Computed values

A neutral rubidium vacancy defect (Vac(Rb)) in ordered Cs1.5Rb0.5CuP [Pm] (pure-element reservoirs, 32-atom supercell) was studied in AM05 (remark: doubtful: it includes the strain energy of another functional's geometry), where its E_form equals 0.84 eV.

A (110) slab of Al2NP [Pmc2_1] (6.0 Å thin film) was studied in DFT (LDA), where its electron affinity (EA) equals 3.67 eV.

Within PBEsol+D3(BJ), Sr4BiSbO [Cmcm] (remark: doubtful: it includes the strain energy of another functional's geometry) is found to have a ΔE_f of -1.74 eV atom⁻¹.

Within HSEsol, a slab model of the (001) surface of PtCu2 (with a thickness of about 11 Å) is found to have a vacuum work function of 5.39 eV.

Pd3Te2 [Cmcm] was studied in DFT (LDA), where its density of states N(E) averaged over approximately E_F ± 0.2 eV equals 0.609 states/eV per atom.

ordered Sn0.125Ge0.875 [C2/m] was studied in DFT-PBEsol, where its density of states N(E) averaged over approximately E_F ± 0.4 eV equals 0.063 states/eV per atom.

Within SevenNet-0 (machine-learned potential), ordered SrNiSn0.5Si0.75Ge0.75 [Cm] is found to have a ΔE_f of -0.52 eV atom⁻¹.

Within sX-LDA, a (10-10) slab of ZnPbF6 [R-3] (7.6 Å thin film) is found to have an electron affinity (EA) of 8.27 eV.

A (100) slab of orthorhombic lithium thioindate (13.8 Å thin film) was studied in DFT (LDA), where its calculated minimum direct band gap equals 1.634 eV. In the lab, bulk LiInS2 (orthorhombic, Pna21) shows a band gap of 3.57 eV.

The (100) surface of BaIrCu [C2/m] (21.2 Å film) was studied in rVV10, where its calculated band gap E_g equals 0.00 eV.

Within optB88-vdW, a (100) slab of Nb8Mn [I4/mmm] (14.5 Å thin film) is found to have a vacuum work function of 3.36 eV.

A (010) slab of K2TlBr3 [Immm] (16.3 Å thin film) was studied in DFT-PBEsol, where its calculated minimum direct band gap equals 3.622 eV.

A (10-10) slab of Y3CuAl3Si2 [P-62m] (5.9 Å thin film) was studied in HISS, where its calculated band gap E_g equals 0.00 eV.

A substitutional lanthanum impurity at the yttrium site (La(Y)) in y-yttrium disilicate (substitution level 1/8) was studied in DFT-HSE06, where its calculated widest gap in the density of states around E_F equals 7.040 eV and its calculated energy gap between occupied and unoccupied states equals 7.040 eV.

A neutral oxygen vacancy defect (Vac(O)) (site 2 of 2) in Mg2YBiO6 [R3] (cell size N_atoms = 40) was studied in DFT-r2SCAN, where its calculated widest gap in the density of states around E_F equals 1.756 eV and its calculated energy gap between occupied and unoccupied states equals 0.836 eV.

Within DFT-r2SCAN, substitutional tantalum (Ta(Fe)) in hcp iron [P6_3/mmc] (substitution level 1/36) (remark: doubtful: the cells may be in different spin or electronic states, so their differences needn't come from the stated change) is found to have an energy of substitution of -16.62 eV.

Within DFT-HSE06, a (101) slab of Mo4Rh5Zn [P4/mmm] (8.1 Å thin film) is found to have a density of states N(E) averaged over approximately E_F ± 0.2 eV of 0.599 states/eV per atom.

Within SevenNet-l3i5 (machine-learned potential), a (110) slab of Fe2PtAu [P4/mmm] (7.6 Å thin film) is found to have a surface energy γ of 1.94 J m⁻².

Within DFT-r2SCAN, Al2TeS [P4/mmm] is found to have a density of states N(E) averaged over approximately E_F ± 0.4 eV of 0.329 states/eV per atom and a mixing energy relative to AlTe and AlS in the Fm-3m structure of 105.0 meV/atom.

Within DFT-r2SCAN, a neutral antimony vacancy defect (Vac(Sb)) (site 2 of 5) in In5Ga2As2Sb5 [R3m] (cell size N_atoms = 42) is found to have an average nearest-neighbor outward relaxation at the defect site of -0.740 angstrom and a largest atomic shift in the host crystal of 2.923 angstrom.

Within r2SCAN+rVV10, Mn2Ni5Ge [Pbam] is found to have a density of states N(E) averaged over approximately E_F ± 0.4 eV of 0.414 states/eV per atom, a near-E_F spin polarization of -9.74 % and a maximum atom-resolved spin moment of 3.720 Bohr magnetons.

Within PBEsol+SOC, a slab model of the (100) surface of TaSiP (about 8 Å thick, orientation given in the ordered crystal's axes, with vanadium in place of the outermost tantalum) is found to have a density of states N(E) averaged over approximately E_F ± 0.2 eV of 0.506 states/eV per atom, a maximum atom-resolved spin moment of 0.428 Bohr magnetons and a largest absolute orbital contribution to an atom's magnetic moment of 0.016 Bohr magnetons.

Hf4Zr2CN5 [C2/m] was studied in DFT-PBEsol, where its compression modulus equals 272 GPa.

Within DFT-HSE06, Ti2Co3Ni [R-3m] (remark: doubtful: the cells may be in different spin or electronic states, so their differences needn't come from the stated change) is found to have a density of states N(E) averaged over approximately E_F ± 0.4 eV of 0.887 states/eV per atom.